Computed values

- the reaction TiCpCl3(g) + Si2Cl6(g) + 7 H2(g) → TiSi2(s) + 5/2 C2H4(g) + 9 HCl(g): CCSD(T) with measured sublimation enthalpies and rev-vdW-DF2's formation energy of the solid enthalpy of reaction at 298 K 6.86 eV
- reaction NbH3Cp2(g) + 43/12 SiH2I2(g) → NbSi2(s) + 19/12 SiI4(g) + 10/3 CH3CCH(g) + 3 H2(g) + 5/6 HI(g): ωB97M(2) with measured sublimation enthalpies and rev-vdW-DF2's formation energy of the solid (remark: the same calculation in ωB97M-V missed its lab check) enthalpy of reaction at 298 K 3.45 eV
- overall reaction RuO4(g) + 8 N2H4(g) → Ru(s) + 8 NHNH(g) + 4 H2(g) + 4 H2O(g): ωB97M(2) with measured sublimation enthalpies (remark: the same calculation in ωB97M-V missed its lab check) enthalpy of reaction at 298 K 1.87 eV
- reaction RhH(PF3)4(g) + SiH3CH3(g) → RhSi(s) + 4 PF3(g) + 3/2 H2(g) + CH4(g): ωB97M(2) with measured sublimation enthalpies and rev-vdW-DF2's formation energy of the solid (remark: the same calculation in ωB97M-V missed its lab check) enthalpy of reaction at 298 K 0.14 eV
- the reaction Co(acac)2(g) + Si2H6(g) → CoSi2(s) + 3 C2H2(g) + 4 CO(g) + 7 H2(g), acac: acetylacetonate: ωB97M-V with measured sublimation enthalpies and rev-vdW-DF2's formation energy of the solid (remark: this method missed its lab check) enthalpy of reaction at 298 K 8.94 eV
- reaction Ta((CH3)3CN)(N(CH3)2)3(g) + 3 [Al(CH3)2Cl]2(g) → Al3Ta(s) + 3 Al(CH3)Cl2(g) + CH3C(CH2)CH3(g) + 3 CH3NCH2(g) + 3/2 C2H4(g) + HCN(g) + 2 H2(g) + 5 CH4(g): ωB97M-V with measured sublimation enthalpies and rev-vdW-DF2's formation energy of the solid (remark: this method missed its lab check) enthalpy of reaction at 298 K 8.57 eV
- the reaction Ni(acac)2(g) + 2 SiH4(g) → NiSi2(s) + 3 C2H2(g) + 4 CO(g) + 8 H2(g), acac: acetylacetonate: CCSD(T) with measured sublimation enthalpies and rev-vdW-DF2's formation energy of the solid enthalpy of reaction at 298 K 8.61 eV
- reaction MoCl5(g) + 5/2 H2(g) → Mo(s) + 5 HCl(g): ωB97M(2) with measured sublimation enthalpies (remark: the same calculation in ωB97M-V missed its lab check) enthalpy of reaction at 298 K -0.66 eV
- the reaction IrH(CO)4(g) + 4 H2O(g) → Ir(s) + 4 CO2(g) + 9/2 H2(g): CCSD(T) with measured sublimation enthalpies enthalpy of reaction at 298 K 0.20 eV
- the reaction Ru(C6H6)(chd)(g) + Al(CH3)3(g) + 3/14 H2(g) → RuAl(s) + chd(g) + 8/7 C6H6(g) + 15/7 CH4(g), chd: 1,3-cyclohexadiene: ωB97M(2) with measured sublimation enthalpies and rev-vdW-DF2's formation energy of the solid (remark: the same calculation in ωB97M-V missed its lab check) enthalpy of reaction at 298 K -2.38 eV
- reaction [NiCl2]2(g) + 4 SiH2Cl2(g) → Ni2Si(s) + 3 SiCl4(g) + 4 H2(g): ωB97M-V with measured sublimation enthalpies and rev-vdW-DF2's formation energy of the solid (remark: this method missed its lab check) enthalpy of reaction at 298 K -6.15 eV
- reaction Rh(cod)Cp(g) + 35/2 H2(g) → Rh(s) + 13 CH4(g), cod: 1,5-cyclooctadiene: ωB97M-V with measured sublimation enthalpies (remark: this method missed its lab check) enthalpy of reaction at 298 K -13.26 eV